First-principles data

BiHgO₂Br (space group C2/c, no. 15), temperature: 300, doping: 18 by a constant relaxation time in r²SCAN with spin-orbit coupling -> Seebeck coefficient with 10¹⁸ electrons per cm³ at 300 K from the bands alone -399 μV/K, Seebeck coefficient with 10¹⁸ holes per cm³ at 300 K from the bands alone 617 μV/K